DFT results

| compound | system | theory | remark | result |
|---|---|---|---|---|
| Si32P4O74 model of phosphosilicate glass with one phosphorus atom per eight silicon atoms | reaction P-O + H2 → P-H + H-O of one molecule with one P-O bond, in the reaction product of one representative 1.55 Å bond between the attacked P, bound to 4 O, and the leaving O, bridging 1 P and 1 Si at 145° | r2SCAN+rVV10 | the glass is a bond-switching model | attacked-P Bader charge 3.46 e; QTAIM charge of the leaving O atom -1.45 e; net atomic charge of the molecule's attacking H from Bader analysis -0.47 e; Bader charge on the transferred H atom 0.66 e |
| Si28B6P4O75 model of BPSG with three B and two P for every 14 Si | reaction P=O + NH3 → P(NH2)-OH of one molecule with one P=O bond, at one 1.45 Å bond picked as typical, with the attacked P bonded to O at 1.45, O at 1.56, O at 1.56 and O at 1.58 Å, and the double bond's O to 1 P, at the transition state | r2SCAN+rVV10 | the glass is a bond-switching model | attacked-P Bader charge 3.72 e; Bader charge on the O atom of the double bond -1.42 e; net atomic charge of the molecule's N from Bader analysis -1.43 e; Bader charge on the transferred H atom 0.59 e |